a-InGaZnO (In:Ga:Zn = 2:1:1), Zn atom (bonded to 4 O and 1 H; to 5 O without the defect; 2.07 Å from the defect) at an O vacancy holding one H (charge +1; as H on metal; the missing O was bonded to 1 In, 1 Ga and 1 Zn; nearest metals Ga at 1.7 Å, Zn at 2.1 Å, In at 2.1 Å, In at 3.6 Å and In at 3.8 Å)
functional: LAK on r²SCAN geometries
remark: such values missed their lab check; a learned potential made the glass
⁶⁷Zn quadrupole coupling C_Q (eQV_zz/h): -16.6 MHz

gas-phase reaction In(SiH3)3 → In(SiH3)2 + SiH3
functional: a collision-limit estimate on CCSD(T)//PBE0-D3(BJ)
remark: not checked against measurements
log10 of the upper limit to the high-pressure-limit rate constant (s⁻¹) at 200 °C: -9.3
log10 of the upper limit to the high-pressure-limit rate constant (s⁻¹) at 300 °C: -4.5
log10 of the upper limit to the high-pressure-limit rate constant (s⁻¹) at 400 °C: -1.1

gas-phase ion-pair formation e⁻ + Al2Me6 → AlMe3⁺ + AlMe3⁻ + e⁻
functional: PBE0-D3(BJ)//ωB97X-D3(BJ)
remark: not checked against measurements
thermochemical threshold Eth(0 K): 9.70 eV

tetragonal ZrO2 in P42/nmc with Al at 12.5% and Ti at 6.25% of the cation sites and O vacancies at 3.12% of the O sites for charge neutrality, zero stress, one Zr26Al4Ti2O62 special quasirandom structure (SQS)
functional: HSE06 on r²SCAN+rVV10 geometries
remark: the same calculation in r2SCAN+rVV10 missed its lab check
ΔE relative to the polar Pca2_1 phase: -48.8 meV per formula unit

diffusion of the pair of substitutional As and a vacancy on Si sites along the Σ13 (510)[001] symmetric tilt grain boundary in diamond-cubic Si, charge 0
functional: DFT (r2SCAN)
remark: not checked against measurements
segregation energy with respect to the identical defect in bulk silicon (negative = favourable): -1.36 eV

GaAs [F-43m, no. 216], recoiling As atom, PKA coordinated by 4 Ga, 144-atom supercell, 0 K, recoil direction [0.32 -0.48 1], 26° from the direction to a bonded neighbor, impact parameter 1.1 Å with the Ga atom 2.2 Å ahead, single trajectory, PKA energy 17.2 eV
functional: RPBE on r²SCAN geometries
remark: not checked against measurements
excess potential energy ΔE_pot over the pristine lattice at the trajectory's highest-energy snapshot: 12.69 eV

hydroxylated monoclinic HfO2(-111), with 2.3 terminal OH and 2.3 bridging OH per nm², C atom (in C6H15HfN2; bonded to 3 H and C; C-C 1.51 Å) of the adsorbed product of the step O-Hf(NEtMe)3* → O-Hf(NEtMe)(NMeCHMe)* + HNEtMe (earlier: Hf(NEtMe)4 binds at O-H and loses NEtMe as HNEtMe), coverage 0.76 per nm²
functional: HSE06 ΔSCF on r²SCAN+rVV10 geometries
remark: not checked against measurements; the product may have lower forms
BE(C 1s) − BE(C 1s of C bonded to 3 H and one C in Hf(NEtMe)4 gas): -0.51 eV

underdense amorphous InGaZnO4 of density 4.75 g/cm³, Ga atom (bonded to 4 O; 2.65 Å from the defect) at interstitial H (charge +1; as a hydroxyl; nearest metals Zn at 2.4 Å, Zn at 2.4 Å, Ga at 2.7 Å, In at 2.9 Å and Zn at 3.4 Å)
functional: HSE06 on r²SCAN geometries
remark: such values missed their lab check; a learned potential made the glass
NQCC C_Q for Ga-71: 21.8 MHz

gas-phase reaction TaH5 + HF → TaH4F + H2
functional: ωB97M-V//PBE0-D3(BJ)
molar enthalpy of reaction, Δ_rH_m, at 298 K: -221.3 kJ/mol
Gibbs free energy of reaction at 298 K and 1 bar: -217 kJ/mol
Gibbs free energy of reaction at 500 K and 1 bar: -214 kJ/mol
Gibbs free energy of reaction at 700 K and 1 bar: -212 kJ/mol

Nb4N3 [I4/mmm, no. 139], vacancy-mediated migration of Co, occupying the Nb lattice site, associated with a missing Nb atom
functional: optB86b-vdW on r²SCAN geometries
remark: the same calculation in r2SCAN missed its lab check; a lower path may be missing
activation energy of diffusion at a fixed vacancy concentration: 2.83 eV

Ca/Ta co-substituted wurtzite AlN with cation-site fractions of 4.17% Ca and 2.08% Ta, zero stress, one Al45Ca2TaN48 special quasirandom structure (SQS)
functional: DFT (LDA)
remark: the same calculation in r2SCAN+rVV10 missed its lab check
ε∞,⊥: 4.65
extraordinary component of the high-frequency dielectric tensor, E ∥ c: 4.90

single Mo adatom on a single pseudomorphic layer of Pd on Cu(100)
functional: r²SCAN+rVV10
remark: not checked against measurements; the adatom is metastable, as it's lower once it enters or rearranges the surface; the adatom is partly embedded, or the surface buckles under it; probably depends on the cell's size; functionals disagree on its spin; the added element's arrangement is assumed
activation energy for adatom hopping along the easiest direction: 0.469 eV
surface exchange barrier: 0.500 eV

OH-terminated amorphous SiO2 (4.1 OH nm⁻²), reaction O-H* + SiH3Cl → O-SiH2Cl* + H2, cell footprint 1.45 nm²
functional: ωB97M-V//r²SCAN+rVV10 with a CCSD(T) cluster correction
remark: not checked against measurements; one patch of a glass that a learned potential made; the slab has a lower form
reaction energy with the products still adsorbed, referenced to the separated reactants: -1.00 eV
energy of the separated products relative to the separated reactants: -0.95 eV
desorption energy of the gaseous by-product: 0.06 eV

bare Ru(0001), reaction Ru(EtCp)2 → C14H17Ru* + H* (by C-H scission; Ru(EtCp)2 = bis(ethylcyclopentadienyl)ruthenium) at a full inhibitor layer of ethanethiol (bound by EtSH → C2H5S* + ½ H2; 6.3 per nm²), 1.57 nm² cell
functional: r²SCAN+rVV10
remark: an unconfirmed saddle
Bader partial charge on the reacting C atom in the transition-state structure: -0.14 e
Bader partial charge on the reacting H atom in the transition-state structure: -0.08 e

Nb(110) bearing 0.8 terrace Br per nm², etch step *NbBr3 + *Br → NbBr4(g) (the Nb is an adatom, and takes Br from the terrace), simulation cell with a 1.23 nm² cross-section parallel to the surface
functional: rev-vdW-DF2//r²SCAN+rVV10
remark: not checked against measurements
reaction energy to the adsorbed products, before desorption: 0.28 eV
energy of reaction forming the adsorbed product, lowest-energy structure found: 0.22 eV

perovskite polymorph of LaAlO3, (001) film at +1% biaxial strain, space group Imma, pseudocubic axes a ≤ b
functional: DFT-PBEsol
remark: the same calculation in PBEsol on the r2SCAN+rVV10 structure missed its lab check
electronic contribution to the permittivity along a: 4.80
b-axis optical permittivity: 4.80
optical-frequency dielectric constant for E ∥ c: 4.70

ZrHfO4 [Pc, no. 7], C–Al defect pair (C_{O}–Al_{Zr}), polar orthorhombic phase, Hf and Zr in alternate (001) planes, charge +3, on the O site with 2 Zr at 2.04 to 2.16 Å and 1 Hf at 2.13 Å, atom: C with 2 O at 1.29 to 1.31 Å and 1 Al at 1.96 Å, part of the defect
functional: HSE06 ΔSCF on r²SCAN geometries
remark: such values missed their lab check
C 1s BE shift referenced to the carbon-on-oxygen defect with charge -2: 9.04 eV

adsorbed AlCl3 on a bare β-Si3N4 (0001) surface, intact molecule, surface coverage 0.67 nm^-2
functional: r²SCAN+rVV10
remark: the surface is metastable, as it has a lower form; at best metastable, as a reacted form is lower in r2SCAN+rVV10
Bader net charge on the adsorbed molecule or its fragments: 0.06 e
ΔE_vac on adsorption: -0.27 eV

slab model of the orthorhombic Pca21 ZrO2 (101) surface (free-standing, 8 cation layers), c-axis polarization, per 37 Å² cell: 2 extra OH⁻ on the positive side, 2 extra H⁺ on the negative side
functional: r²SCAN on r²SCAN+rVV10 geometries
remark: not checked against measurements; it may have no barrier to the lower form; sensitive to the arrangement of H; only metastable
vacuum level step across the film (positive-polarization side minus negative-polarization side): 0.25 eV

yttrium–molybdenum neutral-atom pair in isolation, spin treatment: unrestricted, state: lowest found
functional: scalar-relativistic r²SCAN
total spin squared ⟨S²⟩ at an interatomic distance of 1.3 Å: 0.75
total spin squared ⟨S²⟩ at an interatomic distance of 1.4 Å: 0.75
total spin squared ⟨S²⟩ at an interatomic distance of 1.5 Å: 0.75
total spin squared ⟨S²⟩ at an interatomic distance of 1.6 Å: 0.75
total spin squared ⟨S²⟩ at an interatomic distance of 1.8 Å: 3.78
total spin squared ⟨S²⟩ at an interatomic distance of 2 Å: 3.87

Si–Ge bond-breaking reaction of the SiGe model cluster Si(GeH3)(OH)2-GeH3 with HF and HCl in water, with 3 extra water molecules treated explicitly, 1 mol L⁻¹ preassembled etchant, via an associative pathway
functional: ωB97M-V/SMD//B3LYP-D4
remark: this method missed its lab check; the change with temperature is unreliable; ωB97M-V's barriers for Ge and SiGe are far above those from measured etch rates
activation free energy at 80 °C (largest rise from the reactants or any earlier minimum): 77.9 kJ/mol
log10 of the Eyring rate constant per bond (s⁻¹) at 80 °C and 1 M preassociated etchant: 1.4

otherwise pristine Si(001)-2×1 surface except for one C atom located just underneath the site, reaction Cl* + H* → HCl(g) (recombinative desorption) at the two atoms of one dimer (Si-Cl and Si-H), cell cross-section 2.36 nm² parallel to the surface
functional: HSE06-D3(BJ)//r²SCAN+rVV10
remark: r2SCAN+rVV10 missed its lab check on barriers; no saddle was found
activation barrier: 3.11 eV

reaction Cu(dmap)2* → Cu(dmap)* + dmap* on Al-terminated θ-CuAl2(001), dmap: 1-dimethylamino-2-propoxide
functional: rev-vdW-DF2
remark: this method missed its lab check; the saddle has no imaginary mode on a rigid slab
energy barrier for the surface reaction from the adsorbed initial state: 0.06 eV
ETS relative to the gas-phase reactant: -4.53 eV

amorphous Si36O75H6 cell representing SiO2 with one OH per six silicon atoms, one Kr atom
functional: transition-state theory on rev-vdW-DF2 on r²SCAN+rVV10 geometries
remark: not checked against measurements; the glass is a bond-switching model; may hold only below about 10^5 Pa; uncertain by an order of magnitude or more; a real film may be far more permeable
dilute-gas permeability at 25 °C (log10 of the value in mol/(m s Pa), median of 5 cells): -38.4

dissociation step *HCOOH → *HCO + *OH on O/Mo(110) with 10.7 O atoms per nm² already on the surface, 1.12 nm² of surface per periodic cell
functional: harmonic transition-state theory on rev-vdW-DF2
remark: this method missed its lab check on clean surfaces' barriers; the layer has a lower arrangement that the search missed; the barrier may be far too high, as the path may not begin at the reactant's lowest pose; counts from the reactant's rearranged layer; the top may be too high, as its layer is in a higher form than the reactant's
log10 of the reverse rate constant in s⁻¹ at 300 °C, per site at unit coverages: -8.0

Ag at the Σ5 (210)[001] symmetric tilt grain boundary in fcc Ir, dopant on Ir site, 3.03 dopant atoms/nm²
functional: PBEsol with spin–orbit coupling + Landauer transport
remark: the same calculation in r2SCAN missed its lab check on pure metals' clean boundaries; may not be converged
excess specific resistance relative to the clean boundary: 0.142 fΩ m²
area-specific resistance: 0.638 fΩ m²
mean probability of electron backscattering at the interface: 55.5 %
ballistic Landauer conductance per unit area: 0.8699 ×10¹⁵ S/m²

dissociative electron capture by gaseous RuF2Cl2 to give RuF2Cl⁻ and atomic chlorine
functional: CCSD(T)//ωB97X-D3(BJ)
remark: not checked against measurements; some of this molecule's thresholds have a large triples correction; a ground state's spin is unsure
thermochemical threshold Eth(0 K): -1.15 eV

the reaction CH2CH* → C2H2* + H* on Co/Si-terminated CoSi(100)
functional: optB88-vdW//rev-vdW-DF2
remark: not checked against measurements
reaction energy for separately adsorbed reactants and products: 0.91 eV

NiLaP [P63/mmc, no. 194], geometry optimized at the r²SCAN level
functional: hybrid DFT (HSE06)
vF (Fermi-surface average): 4.21 ×10⁵ m/s

gaseous CrO2⁻, anion of: chromium dioxide
functional: ωB97M-V//ωB97X-D3(BJ)
multiplicity of the electronic ground state: 4

added oxygen atom in amorphous Ti42Si8N50, in one cell, at the highest saddle of the easiest endless path, with nearby atoms Ti 2.01, Si 2.02, Ti 2.03 Å away, without zero-point energy
functional: DFT (r2SCAN)
remark: not checked against measurements; for H in metallic glasses such barriers are mostly above the measured ones; a learned potential made the glass
overall activation barrier per atom for permeation from triplet O2 in the gas phase: -2.67 eV
activation energy of the diffusion coefficient: 2.03 eV

gaseous C2H, name: ethynyl radical
functional: ωB97M-V//ωB97X-D3(BJ)
remark: not checked against measurements
VIE: 11.54 eV
EA (vertical): 3.08 eV
E(neutral) − E(anion) at the anion's equilibrium geometry: 3.22 eV